Computed values

r2SCAN+rVV10 gives the rubidium tin bromide RbSnBr₃ (space group Cmc2₁) an energy of formation of -1.31 eV per atom.